amorphous InGaZnO4 (cooled at 3 K/ps), O atom (bonded to 2 In and 1 Ga at 1.90 to 2.13 Å), defect-free, quenched sample 4; r2SCAN (remark: such values missed their lab check; a learned potential made the glass); oxygen-17 quadrupolar coupling C_Q: 5.68 MHz; quadrupolar asymmetry parameter η$_{Q}$: 0.42